[r²SCAN] Cu2SbTe3(0 1 0) slab in Cc, #9, film thickness 7.3 Å: mean distance to the nearest neighbour = 2.558 Å, distance between the film's outermost nuclei = 4.871 Å, shortest distance between two atoms = 2.491 Å
[SCAN] Sr4SnS5 in I4/m, #87 (remark: doubtful: it includes the strain energy of another functional's geometry): formation energy = -2.05 eV per atom
[B3LYP] Ba3Mg2Cu2Sb4 in P-3m1, #164, neutral vacant barium site (9-fold site), calculated in a cell of 44 atoms (remark: doubtful: the run may have ended in a false, metastable or unconverged electronic or spin state): net spin moment of the cell = 0.000 μB, largest spin moment on one atom = 0.042 μB
[PET-OMat-S (machine-learned potential)] BaPt4B4 in I4/m, #87 (remark: without LO-TO splitting): highest zone-center phonon frequency = 619 cm⁻¹
[HSE] MgNbPt2 in P4/mmm, #123: calculated band gap = 0.00 eV
[TM] La2GaAl2Ge in P-6m2, #187: calculated band gap = 0.00 eV
[MS-B86bl] RhAl6Ge2 in P-62m, #189 (remark: doubtful: it includes the strain energy of another functional's geometry): formation energy = -0.29 eV per atom
[rVV10] Zr2VSe6 in C2/m, #12: volume = 25.0 Å³ per atom
[r²SCAN] YZrB4 in P6/mmm, neutral Zr-on-Y antisite, 24-atom cell: density of states within about 0.4 eV of the Fermi level = 0.178 states/eV per atom
[r²SCAN+SOC] AlNbCN in P3m1, #156, neutral vacant niobium site (next to 4 C), calculated in a cell of 36 atoms: density of states within about 0.4 eV of the Fermi level = 0.316 states/eV per atom
[GGA-PBEsol] Hf2TiCrC4 in C2/m, #12: longitudinal speed of sound in a polycrystal = 7.063 km/s, transverse speed of sound in a polycrystal = 4.272 km/s, elastic Debye temperature = 639.1 K
[HSE] Ba2ScPbO6 in Fm-3m, #225, neutral carbon at an interstitial site, 30 atoms per supercell, pure elements as reference (remark: doubtful: it includes the strain energy of another functional's geometry): formation energy = -5.48 eV
[r²SCAN+D4] Ag5Cu2 in C2/m, #12: density of states within about 0.2 eV of the Fermi level = 0.256 states/eV per atom
[TM] Sc3ZrSn2 in P-4m2, #115, neutral scandium antisite on the zirconium site, 24 atoms per supercell, pure elements as reference (remark: doubtful: it includes the strain energy of another functional's geometry): formation energy = -0.16 eV
[GGA-PBEsol] Au3Ag4 in C2/m, (001) surface, 12.5 Å film: surface energy = 0.99 J/m²
[MACE-MPA-0 (machine-learned potential)] Mo5WFe2S8 in P1, #1: transverse speed of sound in a polycrystal = 2.379 km/s, elastic Debye temperature = 306.7 K
[mBEEF] Pd2In3 in P-3m1, #164, niobium replacing palladium, 1 out of 12: density of states within about 0.4 eV of the Fermi level = 0.358 states/eV per atom
[r²SCAN] ZrIr in P2_1/m, #11, neutral iridium antisite on the zirconium site (14-fold site), 32-atom supercell, Ir-rich conditions: formation energy = 0.71 eV
[r²SCAN+rVV10] TiIrCoGe in I-4m2, #119, neutral titanium antisite on the germanium site, calculated in a cell of 32 atoms (remark: doubtful: the moment doesn't fit the electron count, so bands are partly filled on this k-mesh): net spin moment of the cell = 1.269 μB, largest spin moment on one atom = 0.442 μB
[HSE] YCu2Ga2 in P4/nmm, #129: density of states within about 0.2 eV of the Fermi level = 0.392 states/eV per atom
[PET-OMat-S (machine-learned potential)] AlIn3Ga2Te6 in Cm, #8: transverse speed of sound in a polycrystal = 1.674 km/s, elastic Debye temperature = 181.8 K
[r²SCAN+D4] Ga5As4Sb in I-4, #82, neutral arsenic self-interstitial, calculated in a cell of 40 atoms: net spin moment of the cell = 1 μB, largest spin moment on one atom = 0.258 μB
[GGA-PBEsol] Ru, substitutional iridium dopant, 1 out of 36: substitution energy = -0.23 eV
[OFR2] Na2CaMgBr6 in R3, #146: hole mass (harmonic mean over directions) = 1.079 m_e
[GGA-PBEsol] BaRu2Sb2 in Fmmm, #69 (remark: doubtful: it relaxed to a cell whose proportions differ from the given one's by over 8%): volume = 23.5 Å³ per atom
[r²SCAN] Fe4CoPt2Ni(1 1 0) slab in P4mm, #99, film thickness 5.7 Å: density of states within about 0.2 eV of the Fermi level = 0.653 states/eV per atom, largest spin moment on one atom = 3.440 μB
[GAM] Ba2PdCuP2 in P-6m2, #187 (remark: doubtful: it includes the strain energy of another functional's geometry): formation energy = -0.50 eV per atom
[HSE] Mn2CoB2 in Cmmm (remark: doubtful: it includes the strain energy of another functional's geometry): formation energy = -0.11 eV per atom
[HSE] CaYPt2 in Amm2, (110) surface, 10.0 Å film: work function = 3.19 eV
[HSE] Sc10Sn3Sb3 in P31m, #157, aluminum replacing antimony, 1 out of 9: substitution energy = 1.22 eV
[rev-vdW-DF2] Ti4AuAsN2(11-20) slab in P-6m2, #187, film thickness 6.1 Å (remark: doubtful: it includes the strain energy of another functional's geometry): surface energy = 2.02 J/m²
[r²SCAN] SrCa2Zn3(1 1 0) slab in P4/mmm, #123, film thickness 5.2 Å: density of states within about 0.2 eV of the Fermi level = 0.697 states/eV per atom